{"compound": "interstitial hydrogen near the interface between amorphous La₂O₃ and the underlying amorphous SiO₂", "system": "z = 5.5 Å into a-La₂O₃ (z = 0 at interface 1), bonding neighbors: q = +2, 1 La + 1 O, and q = -1, 4 La", "method": "HSE", "remark": "one site in one model; a metastable level; the H stays a proton, with its electrons on the stack's own atoms; not converged with the cell's size; its depth differs with its charge; this method missed its lab check; includes rebonding", "vertical transition level relative to the a-La₂O₃ valence band maximum, q = -1 → 0 [eV]": -0.05, "E_relax after vertical transition (-1 → 0) [eV]": 2.20, "offset ΔQ of the potential energy minima in the configuration coordinate diagram, 0/-1 [amu^½ Å]": 16.5}
{"compound": "hydroxylated α-cristobalite SiO₂(101) (single silanols, 4.9 OH/nm²)", "system": "band of the Sn-O stretch of OH bonded to Sn (the lower in wavenumber of 2 such; one mode per cell) at the reacting site before the step Sn-O-H* + HfCl4 → Sn-O-HfCl3* + HCl (earlier: SnCl4 binds at O-H and loses Cl as HCl, then H2O replaces the grafted group's Cl with OH, releasing HCl (three times)), cell covering 1.6 square nanometres", "method": "GGA-PBEsol", "remark": "not checked against measurements; rough, from few k-points", "infrared intensity per cell, sum of the two in-plane polarizations [km/mol]": 12}
{"compound": "gas-phase protonolysis TS for WO(NH₂)₂Cl₂ + NH₃ → WO(NH₂)₃Cl + HCl", "system": "singlet PES", "method": "ωB97X-D3(BJ)", "H···Cl separation in the nascent bond [Å]": 1.44, "Mayer bond order between the bond-forming H and Cl atoms": 0.69}
{"compound": "pristine (110) facet of rutile-phase GeO₂", "system": "etch step CHF3(g) → CHF2 (on 1 O) + F (on 1 Ge) (CHF3 breaking its C-F bond), computational cell spanning 1.07 nm² in the surface plane", "method": "transition-state theory on r2SCAN+rVV10", "remark": "not checked against measurements; a lower path may exist; sensitive to the slab's thickness", "log10 reaction rate (s⁻¹ per free site, from gas, 1 Torr, 25 °C)": -6.6, "log10 reaction rate (s⁻¹ per free site, from gas, 1 Torr, 250 °C)": -3.3, "log10 reaction rate (s⁻¹ per free site, from gas, 1 Torr, 600 °C)": -1.3, "decadic logarithm of the barrier-crossing rate constant in s⁻¹ from the adsorbed state at 25 °C": -6.2, "decadic logarithm of the barrier-crossing rate constant in s⁻¹ from the adsorbed state at 250 °C": 1.6, "decadic logarithm of the barrier-crossing rate constant in s⁻¹ from the adsorbed state at 600 °C": 5.8}
{"compound": "Cl-precovered Rh(211) (5.6 Cl per nm²) with adsorbed Si₂H₆", "system": "1.07 nm² of surface per periodic cell", "method": "RPBE//rev-vdW-DF2", "remark": "the same calculation in rev-vdW-DF2 missed its lab check on clean surfaces; an adsorbed state may be short-lived; only a state on top of the layer, and a chemisorbed one may have been missed; it may split as it lands", "E_ad (negative = bound) [eV]": 0.22}
{"compound": "O vacancy in amorphous In2O3 (in cells of 150 atoms)", "system": "3 In in the first coordination shell of the O site, averaged over 6 sites", "method": "HSE", "remark": "a learned potential made the glass; not checked against measurements; the RPA puts such levels lower in energy; leaves out sites that trap nothing; some of its traps are shallow in r2SCAN, and may ionise in a larger cell", "E_CBM − ε(+2/0), with any energy-lowering hop made in each charge state [eV]": -1.09}
{"compound": "clean Ir(111)", "system": "surface Ir atom (bonded to 9 Ir, and to Cl and Mo of the adsorbate; 0.1 Å above the adsorbate-free surface's top heavy atom) beside the adsorbed product of the step MoO2Cl2 → MoOCl2* + O*, adsorbed at an areal density of 0.98/nm²", "method": "PBEsol ΔSCF on r2SCAN+rVV10 geometries", "remark": "its lab check passed, but had no case like this; the product may have lower forms", "BE(Ir 4f7/2) relative to the Fermi edge with single-line experimental calibration [eV]": 60.59, "ΔBE(Ir 4f7/2) vs. the substrate peak [eV]": -0.22}
{"compound": "β-Si₃N₄(0001) with NH₂ and NH coverages of 6.0 and 6.0 nm⁻²", "system": "etch step (*N)2(*NH)SiCl + HF(g) + H2O(g) → (*N)2SiClF···*NH2 + H2O(g) (HF adding across the Si-N back bond (to *NH), with H2O as the proton's relay), computational cell spanning 1.50 nm² in the surface plane", "method": "HSE06-D3(BJ)//r2SCAN+rVV10", "remark": "not checked against measurements", "E(slab with both reactants co-adsorbed) − E(slab) − ΣE(isolated molecules) [eV]": -1.33, "ΔE_r for the most favorable site identified (isolated reactants → isolated products) [eV]": 0.30, "ΔE (separated reactants → adsorbed products) [eV]": 0.19}
{"compound": "hydroxylated α-Al2O3(0001), with 15.3 bridging OH per nm²", "system": "C atom (in a molecule with no bond to the surface; bonded to 3 H and C) of intact adsorbed SiMe3(OEt), coverage 0.73 per nm²", "method": "r2SCAN ΔSCF on r2SCAN+rVV10 geometries", "remark": "not checked against measurements", "core-level C 1s binding-energy shift (relative to C bonded to 3 H and C in gaseous SiMe3(OEt)) [eV]": -0.82, "initial-state part of the C 1s shift (relative to C bonded to 3 H and C in gaseous SiMe3(OEt)) [eV]": 0.14, "final-state (screening) part of the C 1s shift (relative to C bonded to 3 H and C in gaseous SiMe3(OEt)) [eV]": -0.96}
{"compound": "gallium zinc oxide (amorphous, 1 Ga per 5 Zn)", "system": "O atom (neighbours Ga at 1.90 Å (which has 4 O), Ga at 2.02 Å (5 O), Zn at 2.06 Å (4 O), Zn at 2.12 Å (4 O); 3.36 Å from the defect) at an O vacancy (charge +2; the missing O was bonded to 1 Ga and 2 Zn; nearest metals Zn at 1.8 Å, Zn at 1.8 Å, Ga at 2.9 Å, Zn at 3.1 Å and Zn at 3.5 Å)", "method": "r2SCAN ΔSCF", "remark": "not checked against measurements; a learned potential made the glass; without the cell's charged background, about 0.2 eV higher per unit of positive charge", "O 1s XPS binding energy shift vs. the mean over O atoms in the defect-free film [eV]": 0.50}
{"compound": "the gas-phase ligand exchange HfI4 + Al(N(CH3)2)3 → Hf(N(CH3)2)I3 + Al(N(CH3)2)2I", "method": "collision theory for hard spheres 5 Å across", "remark": "not checked against measurements; no saddle was found, and the real rate may be far lower; the pair may be trapped as a complex", "upper bound on log10 k_HPL at 100 °C (k in cm³/molecule/s)": -9.7, "upper bound on log10 k_HPL at 200 °C (k in cm³/molecule/s)": -9.7, "upper bound on log10 k_HPL at 300 °C (k in cm³/molecule/s)": -9.6, "upper bound on log10 k_HPL at 400 °C (k in cm³/molecule/s)": -9.6}
{"compound": "4H-SiC", "system": "point defect Irᵢ, 4H polytype, charge +2, spin 1/2, about Cs symmetry, nucleus: Si with 4 C at 1.85 to 1.94 Å, 2.68 Å from the atom with the most spin", "method": "DD-PBE0 on HSE06 geometries", "remark": "this charge is never the stable one; sensitive to the k-mesh", "spin-up minus spin-down electron count in the atom's Voronoi cell [electrons]": 0.007}
{"compound": "interstitial Cl near the interface of HfO2/SiO2 on Si(001) (model 2)", "system": "1.7 Å into the amorphous SiO2 from interface 4, the lower (001) face of Si against SiO2, bonded to 1 Si at charge +1, bonded to 1 Hf + 1 Si at charge -1, Fermi level at the VBM of Si, against Cl2 molecules", "method": "HISS", "remark": "one site in one model; its depth differs with its charge; not checked against measurements", "defect formation energy in charge state -1 [eV]": 0.29}
{"compound": "interstitial O near the interface of SiO2 on 4H-SiC(1-100)", "system": "0.1 Å into the amorphous SiO2 from interface 2, bonded to 3 Si at charge +2, bonded to 2 Si at charge -2, Fermi level at the VBM of 4H-SiC, against O2 molecules", "method": "r²SCAN", "remark": "one site in one model; its rebonding leaves an atom further out short of a bond; its depth differs with its charge; not checked against measurements", "defect formation energy in charge state -2 [eV]": 3.80}
{"compound": "glassy Ga₂O₃", "system": "O atom (bonded to 3 Ga; 3.10 Å from the defect) at an O vacancy holding one H (charge +1; as H on metal; the missing O was bonded to 3 Ga; nearest metals Ga at 1.9 Å, Ga at 1.9 Å, Ga at 2.2 Å, Ga at 3.2 Å and Ga at 3.4 Å)", "method": "r²SCAN", "remark": "not checked against measurements; a learned potential made the glass; without the cell's charged background, about 0.2 eV higher per unit of positive charge; with the core hole its sign may differ", "initial-state ΔBE(O 1s) vs. the O mean in the defect-free film [eV]": 0.68, "initial-state ΔBE(O 1s) vs. the same atom without the defect [eV]": 0.32}
{"compound": "AlClI2 adsorbed on Al-terminated Ni2Al3(10-11)", "method": "RPBE//rev-vdW-DF2", "remark": "the same calculation in rev-vdW-DF2 missed its lab check on binding energies", "Gibbs free energy change on adsorption (harmonic) at 200 °C and 10 Pa [eV]": -0.62, "Gibbs free energy change on adsorption (harmonic) at 300 °C and 10 Pa [eV]": -0.35, "Gibbs free energy change on adsorption (harmonic) at 400 °C and 10 Pa [eV]": -0.09}
{"compound": "isolated SnO₂(001) slab of 6 cation planes built from the α-PbO₂-like Pbcn phase", "system": "planes indexed in a 4.7 × 5.7 × 5.2 Å lattice, (2×1) surface mesh, loading of 3 HF/54 Å² on each face", "method": "r2SCAN+rVV10", "remark": "not checked against measurements; sensitive to the arrangement of H", "magnitude of the vacuum potential step across the slab [eV]": 0.00, "ionisation energy change ΔIE from the bare film (bulk band-edge reference, two-face average) [eV]": 0.67}
{"compound": "Ruddlesden-Popper Sr₄Ti₃O₁₀ with 2 Ti replaced by Hf per 2 formula units", "system": "lowest-energy configuration located, stress-free cell, space-group symmetry P21/c, ideal RP axes chosen with a ≤ b", "method": "r2SCAN+rVV10", "remark": "not checked against measurements; the Ruddlesden-Popper cell can't hold tilts that may lower it; its symmetry isn't settled", "unit-cell dimension a [Å]": 3.939, "unit-cell edge length b [Å]": 3.939, "lattice parameter c [Å]": 28.543, "cell volume divided by the number of formula units [Å3]": 221.38, "average cation–anion–cation bond angle between linked octahedra [°]": 171.2}
{"compound": "the reaction cyclo[C(CH3)(SiI)CHCHCHCH]* → cyclo[C(CH3)(Si)CHCHCHCH]* + I* on Sc/Si-terminated ScSi(010) (axes c < a < b)", "method": "rev-vdW-DF2", "remark": "this method missed its lab check", "activation barrier relative to the adsorbed reactant [eV]": 0.03}
{"compound": "(100) surface of polar orthorhombic (Pmn21) HfO2", "system": "in H2O at Δμ = -1.5 eV (reference: free H2O molecule at 0 K), lowest-γ termination found", "method": "r2SCAN+rVV10", "remark": "this method missed its lab check", "surface energy [J/m^2]": 1.67}
{"compound": "wurtzite ZnO (0001) slab model (space group P63mc, 7 cation layers, no substrate)", "system": "2×2 slab, 2 OH⁻ on the positive face and 2 H⁺ on the negative face, 1 Ca on the Zn sublattice per 36 Å² cell, in the outermost cation layer next to the OH⁻-covered face", "method": "r2SCAN+rVV10", "remark": "not checked against measurements", "mean Δ bond vector, doped vs undoped, cation layer 7 from the positive end of the polarization [Å]": 0.00}
{"compound": "gaseous CHF2Cl", "system": "name: chlorodifluoromethane", "method": "G0W0@ωB97X-D3(BJ)//ωB97X-D3(BJ)", "remark": "not checked against measurements", "binding energy of occupied level 9 counted down from the HOMO, degenerate levels counted once [eV]": 20.2, "binding energy of occupied level 10 counted down from the HOMO, degenerate levels counted once [eV]": 23.4, "binding energy of occupied level 11 counted down from the HOMO, degenerate levels counted once [eV]": 27.0, "binding energy of occupied level 12 counted down from the HOMO, degenerate levels counted once [eV]": 38.5, "binding energy of occupied level 13 counted down from the HOMO, degenerate levels counted once [eV]": 40.3}
{"compound": "gallium zinc oxide (amorphous, 1 Ga per 2 Zn)", "system": "H atom (neighbours Ga at 1.71 Å (which has 3 O), Ga at 1.74 Å (3 O); nearest O at 2.56 and 2.68 Å) at an O vacancy holding one H (charge +1; as H on metal; the missing O was bonded to 3 Ga; nearest metals Ga at 1.8 Å, Ga at 1.9 Å, Ga at 2.5 Å, Zn at 3.4 Å and Zn at 3.6 Å)", "method": "r²SCAN", "remark": "such values missed their lab check, which had only other elements; a learned potential made the glass; includes a lasting rearrangement of the glass", "²H quadrupolar coupling constant (C_Q) [MHz]": 0.069, "EFG asymmetry parameter η": 0.25}
{"compound": "C-type Sc₂O₃", "system": "point defect V_Sc, 6-coordinate Sc site, mean Sc–O bond length 2.12 Å, spin-only moments 0 μB (charge -1) and 1 μB (charge -2), charge -2 in a higher-lying local minimum", "method": "HSE", "remark": "one charge is never the lowest (negative U); a lower electronic state was found; such values missed their lab check", "ΔE_rel at q = -1, initial geometry q = -2 [eV]": 2.57, "ΔE_rel at q = -2, initial geometry q = -1 [eV]": 3.95}
{"compound": "GaAs", "space_group": "F-43m", "system": "Sb on As's site at the As core of the 30° Shockley partial, Burgers vector 1/6⟨112⟩, line along ⟨110⟩, glide plane (111), core structure: glide set, with its core atoms paired along the line, one defect per 16.0 Å of line", "method": "r²SCAN", "Sb nearest-neighbour distance at the dislocation core (q = 0) [Å]": 2.57, "net atomic charge of Sb at the dislocation core from Löwdin population analysis, charge state 0 [e]": 0.33, "core-centre distance of the minimum-energy site, charge 0 [Å]": 1.0, "excess Voronoi cell volume in the defect-free core at its preferred segregation site (charge state 0) [%]": 5.3}
{"compound": "S_Ta in ε-TaN(10-11) (N termination, site depth 3.7 Å)", "method": "BEEF-vdW on rescaled rev-vdW-DF2 geometries", "remark": "the same calculation in rev-vdW-DF2 missed its lab check on pure metals; metastable, as a structure with a displaced host atom lies over 1 eV lower", "substitution energy of S for Ta (S referenced to gas-phase H₂S minus H₂, Ta to solid Ta) [eV]": 7.02}
{"compound": "silicon (111) surface with one CH₃ bonded to every outermost atom", "system": "surface C atom (bonded to 2 H and Si, and to Ru of the adsorbate; 0.1 Å above the adsorbate-free surface's top heavy atom) beside reacted RuO4 (split into HORu (with H from the slab, on C) and 3 × O (on Si)), adsorbed at an areal density of 0.87/nm²", "method": "r2SCAN on r2SCAN+rVV10 geometries", "remark": "other products may be lower", "ground-state QTAIM charge of C [e]": -0.95, "Bader charge on C in the core-hole state, including the charge of the hole [e]": -1.43}
{"compound": "an As dangling bond (backed by one Al, one Ga and one In) with added NH2 near the interface of Al2O3 on As-terminated In0.5Ga0.5As(001)", "system": "0.8 Å into the In0.5Ga0.5As from interface 2, the lower As-terminated (001) face of In0.5Ga0.5As against Al2O3", "method": "HISS", "remark": "one site in one model; the defect moves or rebonds away from this site; the site was built around H, so may be tight; a lower structure may be missing; the passivant also bonds to other atoms; not checked against measurements", "passivation reaction energy (negative = exothermic) with N₂ and H₂ molecules as reservoirs, E_F at mid-gap of In₀.₅Ga₀.₅As [eV]": -1.38, "passivation reaction energy (negative if exothermic) from NH₃, releasing 1/2 H₂, Fermi level at mid-gap of In₀.₅Ga₀.₅As [eV]": -0.16}
{"compound": "reaction Hf(N(CH3)2)3(NH)* → Hf(HN(CH3)2)(N(CH3)2)2N* on Hf/N-terminated HfN(100)", "method": "r2SCAN+rVV10//rev-vdW-DF2", "remark": "the same calculation in rev-vdW-DF2 missed its lab check", "activation barrier relative to the adsorbed reactant [eV]": 1.74}
{"compound": "V_O with 2 added H near the a-HfO₂/a-SiO₂ interface", "system": "z = 2.0 Å into amorphous HfO₂, with z = 0 at interface 1", "method": "r²SCAN", "remark": "one site in one model; the defect moves or rebonds away from this site; a lower structure may be missing; the passivant doesn't stay bonded at the defect; an unsure charge correction; not checked against measurements", "binding energy (positive if bound) relative to 2 separate atoms of interstitial H 3.8 Å into the amorphous HfO₂, Fermi level at the VBM of amorphous HfO₂ [eV]": -1.84}
{"compound": "indium gallium oxide (amorphous, 1 In per 5 Ga)", "system": "H atom (of a hydroxyl; nearest O at 0.971 and 2.04 Å; its O has Ga at 1.87 Å (which has 5 O), Ga at 2.14 Å (5 O)) at interstitial H (charge -1; as a hydroxyl; nearest metals Ga at 2.3 Å, Ga at 2.8 Å, Ga at 2.8 Å, Ga at 2.8 Å and Ga at 3.2 Å)", "method": "HSE06 on r2SCAN geometries", "remark": "such values missed their lab check, which had only other elements; a learned potential made the glass; the structure isn't a minimum in HSE06; metals trap two of the electrons, and in HSE06 such forms are almost never as stable as charge +1", "²H quadrupolar coupling constant (C_Q) [MHz]": 0.285, "EFG asymmetry parameter η": 0.07}
{"compound": "zinc blende ZnS", "system": "point defect Ti_Zn", "method": "DD-RSH-CAM", "remark": "less sure for a partly filled d or f shell; this method missed its lab check", "E(2+/+) - E_VBM [eV]": 0.74, "E_CBM - E(2+/+) [eV]": 3.35, "E(+/0) - E_VBM [eV]": 2.23, "donor ionization energy (+/0) [eV]": 1.86}